First-principles data

Pb/F co-substituted anatase TiO2 with 1 Pb on the Ti sublattice and 2 F on the O sublattice per 16 f.u., lowest arrangement found, stress-free
functional: HSE06 on r²SCAN+rVV10 geometries
remark: the same calculation in r2SCAN+rVV10 missed its lab check; the rutile cell can't hold a distortion that may lower it; these methods wrongly put other TiO2 phases below rutile
relative phase energy E − E(rutile): -170.7 meV per formula unit

In/Ta-substituted TiO2 with the α-PbO2 crystal structure (1 Ti-site In and 1 Ti-site Ta per 16 f.u.), lowest arrangement found, stress-free
functional: PBEsol
remark: the same calculation in r2SCAN+rVV10 missed its lab check; the rutile cell can't hold a distortion that may lower it; these methods wrongly put other TiO2 phases below rutile; the α-PbO2-type cell's phonons weren't tested
relative phase energy E − E(rutile): -29.9 meV per formula unit

Zn/Sb-substituted TiO2 with the α-PbO2 crystal structure (1 Ti-site Zn and 2 Ti-site Sb per 16 f.u.), lowest arrangement found, stress-free
functional: LDA
remark: the same calculation in r2SCAN+rVV10 missed its lab check; the rutile cell can't hold a distortion that may lower it; these methods wrongly put other TiO2 phases below rutile; the α-PbO2-type cell's phonons weren't tested
relative phase energy E − E(rutile): -19.8 meV per formula unit

α-PbO2-type TiO2 with 1 W for Ti and 2 N for O in 16 formula units, lowest arrangement found, stress-free
functional: r²SCAN+rVV10
remark: this method missed its lab check; these methods wrongly put other TiO2 phases below rutile; the α-PbO2-type cell's phonons weren't tested
relative phase energy E − E(rutile): -20.5 meV per formula unit

anatase TiO2 supercell of 12 formula units with 1 Ti replaced by Sr and 1 O vacancy, lowest arrangement found, stress-free
functional: LDA
remark: the same calculation in r2SCAN+rVV10 missed its lab check; the rutile cell is probably only metastable; the rutile cell is partly reconstructed; the rutile cell can't hold a distortion that may lower it; the anatase cell is partly reconstructed; these methods wrongly put other TiO2 phases below rutile
relative phase energy E − E(rutile): -31.6 meV per formula unit

Lu/Ta-substituted TiO2 with the α-PbO2 crystal structure (1 Ti-site Lu and 1 Ti-site Ta per 16 f.u.), lowest arrangement found, stress-free
functional: r²SCAN+rVV10
remark: this method missed its lab check; the rutile cell can't hold a distortion that may lower it; these methods wrongly put other TiO2 phases below rutile; the α-PbO2-type cell's phonons weren't tested
relative phase energy E − E(rutile): -43.1 meV per formula unit

α-PbO2-type TiO2 with 4 Sb for Ti and 1 Ti vacancy in 12 formula units, lowest arrangement found, stress-free
functional: PBEsol
remark: the same calculation in r2SCAN+rVV10 missed its lab check; the rutile cell can't hold a distortion that may lower it; these methods wrongly put other TiO2 phases below rutile; the α-PbO2-type cell's phonons weren't tested
relative phase energy E − E(rutile): -25.6 meV per formula unit

Y/V-substituted TiO2 with the α-PbO2 crystal structure (1 Ti-site Y and 1 Ti-site V per 16 f.u.), lowest arrangement found, stress-free
functional: r²SCAN+rVV10
remark: this method missed its lab check; the rutile cell can't hold a distortion that may lower it; these methods wrongly put other TiO2 phases below rutile; the α-PbO2-type cell's phonons weren't tested
relative phase energy E − E(rutile): -44.4 meV per formula unit